* rhombohedral Nb2CO [R-3m], neutral vacant oxygen site (Va_O), simulation box of 28 atoms: DFT-PBEsol density of states within about 0.4 eV of the Fermi level 0.363 states/eV per atom
* monoclinic In3Cu5O4 [P2], neutral hydrogen interstitial (H_i), simulation box of 24 atoms: DFT-PBE density of states within about 0.4 eV of the Fermi level 0.141 states/eV per atom
* rhombohedral In5Bi [R-3m], neutral vacant indium site (Va_In) (10-fold site), simulation box of 24 atoms: vdW-DF-cx density of states within about 0.4 eV of the Fermi level 0.439 states/eV per atom
* monoclinic SnSi4C3Ge2 [Cm], gallium dopant on a silicon site (Ga_Si) (site 4 of 4), 1 out of 12: DFT-PBEsol density of states within about 0.4 eV of the Fermi level 0.173 states/eV per atom
* cubic ThNi2 [Fd-3m]: DFT-PBEsol density of states within about 0.4 eV of the Fermi level 0.996 states/eV per atom
* Hf5Ge3 [P63/mcm]: DFT-PBE density of states within about 0.4 eV of the Fermi level 0.517 states/eV per atom
* hexagonal CaMg14Nb [P-6m2], neutral calcium self-interstitial (Ca_i), simulation box of 48 atoms: DFT (LDA) density of states within about 0.4 eV of the Fermi level 0.599 states/eV per atom
* trigonal Ti2HfCN2 [P-3m1], neutral vacant carbon site (Va_C), simulation box of 24 atoms: LAK density of states within about 0.4 eV of the Fermi level 0.310 states/eV per atom